Simulation summary

Ir self-diffusion along the coincidence interface of Ir(111) with N-terminated TiN(111), commensurate 16:13 interface supercell, rotated 13.9°, TiN strained 0.8%/0.8%; RPBE (remark: the same calculation in r2SCAN missed its lab check; an idealized interface); V_Ir migration barrier along [-101] 1.82 eV; V_Ir migration barrier along [1-21] 1.82 eV; Em of the Ir self-interstitial along [-101] 1.50 eV; Em of the Ir self-interstitial along [1-21] 1.50 eV
lattice diffusion of Ir in Ir; RPBE (remark: the same calculation in r2SCAN missed its lab check); migration barrier of the Ir vacancy 2.49 eV; migration barrier of the Ir self-interstitial 0.10 eV